Calculated properties

DFT (r2SCAN) run on α-quartz SiO2 [P3221], F on O's site next to interstitial H, net spin 0 μB at charge +2 and 1 μB at charge +1, in a metastable form at charge +1 (remark: one charge is never the lowest (negative U); the pair isn't bound at some charges; one vibration describes it poorly; such values missed their lab check) finished: HR factor, q = +2, starting at the q = +1 geometry = 78, ħω_eff, charge state q = +2, along the +2/+1 configuration coordinate = 32 meV, ħω_eff, charge state q = +1, along the +2/+1 configuration coordinate = 18 meV